Calculated properties

## Sr2PdBON (P4/nmm), (111) surface
r²SCAN+rVV10 results
surface formation energy: 0.9 J/m2

## LiMg$_2$Ni (Fm$\bar{3}$m), (221) slab, treated as non-magnetic
r2SCAN results
surface formation energy: 1.0 J/m2

## Lu$_3$Bi$_5$O$_{12}$ (I$\bar{4}$3m), (211) slab
r2SCAN results
remark: may be polar
surface formation energy: 0.9 J/m2

## MgMn$_2$O$_3$ (P$\bar{3}$m1), (01$\bar{1}$3) slab
r²SCAN+U results
surface formation energy: 1.0 J/m2

## Sc3WRe5 (Imma), (100) surface
r2SCAN results
surface formation energy: 2.9 J/m2

## NbGaSi (Fdd2), (111) slab
r2SCAN results
surface formation energy: 1.7 J/m2

## Y6CdTcSi8O28 (P1), (101) surface
r2SCAN results
surface formation energy: 1.2 J/m2

## Ti$_7$Pt$_6$Cu$_3$N$_3$ (Pm$\bar{3}$m), (111) slab
r2SCAN results
surface formation energy: 1.9 J/m2

## ThRu$_2$Ga$_2$ (Fddd), (010) slab
r2SCAN results
surface formation energy: 1.5 J/m2

## MgBeTe$_2$ (Pna2$_1$), (210) slab
r2SCAN results
surface formation energy: 0.3 J/m2

## TiAl$_2$Si (I$\bar{4}$m2), (001) slab
r2SCAN results
surface formation energy: 1.8 J/m2

## MgGa$_2$SiAs$_4$ (I$\bar{4}$2m), (110) slab
r²SCAN+rVV10 results
surface formation energy: 0.8 J/m2